r²SCAN+rVV10 run on orthorhombic K2PtSe2 [Immm], for T = 300 K finished: cubic anharmonic force as a percentage of the harmonic force at classical thermal displacements = 21, percentage contribution of four-phonon processes to the scattering of heat-carrying phonons = 11, Wigner coherence term as a percentage of total κ_L = 3
r²SCAN+U run on monoclinic MnCO3 [P2/c], for T = 600 K finished: cubic anharmonic force as a percentage of the harmonic force at classical thermal displacements = 18, percentage contribution of four-phonon processes to the scattering of heat-carrying phonons = 33, Wigner coherence term as a percentage of total κ_L = 28
r²SCAN+U run on orthorhombic Y2MoO5 [Pnma], for T = 300 K finished: cubic anharmonic force as a percentage of the harmonic force at classical thermal displacements = 12, percentage contribution of four-phonon processes to the scattering of heat-carrying phonons = 3, Wigner coherence term as a percentage of total κ_L = 7
r²SCAN+U run on orthorhombic V2SiO4 [Pnma], for T = 600 K finished: cubic anharmonic force as a percentage of the harmonic force at classical thermal displacements = 21, percentage contribution of four-phonon processes to the scattering of heat-carrying phonons = 8, Wigner coherence term as a percentage of total κ_L = 6
r2SCAN run on hexagonal Er3BeCrS7 [P63], for T = 300 K finished: cubic anharmonic force as a percentage of the harmonic force at classical thermal displacements = 17, percentage contribution of four-phonon processes to the scattering of heat-carrying phonons = 7, Wigner coherence term as a percentage of total κ_L = 13
r2SCAN run on triclinic CaRuO4 [P-1], for T = 300 K finished: cubic anharmonic force as a percentage of the harmonic force at classical thermal displacements = 16, percentage contribution of four-phonon processes to the scattering of heat-carrying phonons = 6, Wigner coherence term as a percentage of total κ_L = 13
r²SCAN+rVV10 run on alpha-TiNBr [Pmmn], at 600 K finished: cubic anharmonic force as a percentage of the harmonic force at classical thermal displacements = 20, percentage contribution of four-phonon processes to the scattering of heat-carrying phonons = 17, Wigner coherence term as a percentage of total κ_L = 5
r2SCAN run on monoclinic Ca4SeS3 [P2/c], for T = 300 K finished: cubic anharmonic force as a percentage of the harmonic force at classical thermal displacements = 17, percentage contribution of four-phonon processes to the scattering of heat-carrying phonons = 8
r²SCAN+U run on tetragonal MnSnGeO6 [P42nm], for T = 600 K finished: cubic anharmonic force as a percentage of the harmonic force at classical thermal displacements = 18, percentage contribution of four-phonon processes to the scattering of heat-carrying phonons = 6, Wigner coherence term as a percentage of total κ_L = 7
r²SCAN+rVV10 run on GaGeSe3 [P-31m], at 300 K finished: cubic anharmonic force as a percentage of the harmonic force at classical thermal displacements = 17, percentage contribution of four-phonon processes to the scattering of heat-carrying phonons = 6, Wigner coherence term as a percentage of total κ_L = 9
r2SCAN run on BeGaAlSe4 [I-4], at 600 K finished: cubic anharmonic force as a percentage of the harmonic force at classical thermal displacements = 22, percentage contribution of four-phonon processes to the scattering of heat-carrying phonons = 10, Wigner coherence term as a percentage of total κ_L = 1
r²SCAN+rVV10 run on BaLa2Se4 [Cmcm], at 300 K finished: cubic anharmonic force as a percentage of the harmonic force at classical thermal displacements = 20, percentage contribution of four-phonon processes to the scattering of heat-carrying phonons = 22, Wigner coherence term as a percentage of total κ_L = 13
r2SCAN run on orthorhombic Sr2Sb2O5 [Pnma], for T = 600 K finished: cubic anharmonic force as a percentage of the harmonic force at classical thermal displacements = 26, percentage contribution of four-phonon processes to the scattering of heat-carrying phonons = 11, Wigner coherence term as a percentage of total κ_L = 20
r2SCAN run on triclinic Ge2B2O5 [P1], for T = 300 K finished: cubic anharmonic force as a percentage of the harmonic force at classical thermal displacements = 12, percentage contribution of four-phonon processes to the scattering of heat-carrying phonons = 11, Wigner coherence term as a percentage of total κ_L = 13
r2SCAN run on orthorhombic Ru7IrO16 [Immm], for T = 600 K finished: cubic anharmonic force as a percentage of the harmonic force at classical thermal displacements = 18, percentage contribution of four-phonon processes to the scattering of heat-carrying phonons = 6
r2SCAN run on cubic Ru2ZrGe [Fm-3m], for T = 300 K finished: cubic anharmonic force as a percentage of the harmonic force at classical thermal displacements = 10, percentage contribution of four-phonon processes to the scattering of heat-carrying phonons = 11, Wigner coherence term as a percentage of total κ_L = 1
r²SCAN+rVV10 run on Ba6TeSe5 [C2/m], at 600 K finished: cubic anharmonic force as a percentage of the harmonic force at classical thermal displacements = 28, percentage contribution of four-phonon processes to the scattering of heat-carrying phonons = 19
r2SCAN run on orthorhombic Ba3BP3O12 [Ibca], for T = 300 K finished: cubic anharmonic force as a percentage of the harmonic force at classical thermal displacements = 13, percentage contribution of four-phonon processes to the scattering of heat-carrying phonons = 23, Wigner coherence term as a percentage of total κ_L = 44
r2SCAN run on trigonal PbPa2O6 [P-3m1], for T = 300 K finished: cubic anharmonic force as a percentage of the harmonic force at classical thermal displacements = 13, percentage contribution of four-phonon processes to the scattering of heat-carrying phonons = 13, Wigner coherence term as a percentage of total κ_L = 18
r2SCAN run on cubic Mn4GeSe8 [F-43m], for T = 300 K finished: cubic anharmonic force as a percentage of the harmonic force at classical thermal displacements = 23, percentage contribution of four-phonon processes to the scattering of heat-carrying phonons = 4, Wigner coherence term as a percentage of total κ_L = 11
r2SCAN run on Zn2(SeO3)F2 [Pnma], at 600 K finished: cubic anharmonic force as a percentage of the harmonic force at classical thermal displacements = 23, percentage contribution of four-phonon processes to the scattering of heat-carrying phonons = 12, Wigner coherence term as a percentage of total κ_L = 33
r²SCAN+rVV10 run on Zn3Al2Te6 [R3], at 600 K finished: cubic anharmonic force as a percentage of the harmonic force at classical thermal displacements = 28, percentage contribution of four-phonon processes to the scattering of heat-carrying phonons = 16, Wigner coherence term as a percentage of total κ_L = 5
r²SCAN+rVV10 run on rhombohedral Ba4SrTe5 [R-3m], for T = 600 K finished: cubic anharmonic force as a percentage of the harmonic force at classical thermal displacements = 30, percentage contribution of four-phonon processes to the scattering of heat-carrying phonons = 25, Wigner coherence term as a percentage of total κ_L = 10
r²SCAN+rVV10 run on Sr4OBr6 [P63mc], at 600 K finished: cubic anharmonic force as a percentage of the harmonic force at classical thermal displacements = 29, percentage contribution of four-phonon processes to the scattering of heat-carrying phonons = 18, Wigner coherence term as a percentage of total κ_L = 47